## OH-terminated α-cristobalite SiO$_{2}$(101) with 4.9 single Si-OH groups per nm², band of the rock of CH3 bonded to Si (mixed with the antisymmetric Si-C stretch of CH3 bonded to Si; the 3rd highest in wavenumber of 3 such; 2 modes per cell) at the reacting site before the step O-SiMe3* + AlMe3 → O-AlMe2* + SiMe4 (earlier: SiMe3(NMe2) binds at O-H and loses NMe2 as HNMe2), 1.6 nm² cell
r2SCAN+rVV10 results
remark: such values missed their lab check in r2SCAN+rVV10; less sure, as it couples to atoms that were held
harmonic wave number of the lowest-energy mode in the band: 665 cm-1
harmonic vibrational frequency of the band's highest mode: 694 cm-1